| formula | symmetry | functional | remark | elastic Debye temperature [K] |
|---|---|---|---|---|
| NiSnGe | F-43m | optPBE-vdW | - | 222.6 |
| Zr5Ir | Cmmm | DFT (PBEsol) | - | 243.2 |
| AcAgOSe | P4/nmm, no. 129 | DFT-LDA | - | 253.5 |
| BaSrHf3O8 | Cm | DFT (PBEsol) | - | 333.6 |
| ordered Cs0.5Rb0.5LaO2 | P-6m2, no. 187 | DFT (PBEsol) | - | 285.2 |
| Cd2YBiO6 | R3, no. 146 | DFT (PBEsol) | - | 378.2 |
| Ba3S2Se | P-3m1, no. 164 | DFT (PBEsol) | - | 238.1 |
| NbTa2Ge2Si4 | C222, no. 21 | DFT (PBEsol) | - | 531.8 |
| Cs2RbRhF6 | R-3, no. 148 | PET-MAD-S 1.6 (machine-learned potential) | doubtful | 228.0 |
| Mg2Zn5S7 | R3m, no. 160 | DFT (PBEsol) | - | 340.5 |
| Cd2ZnSe2Te | I-4m2 | DFT-LDA | - | 199.6 |
| TiMo2TaSi4 | Pmm2, no. 25 | DFT (PBEsol) | - | 400.2 |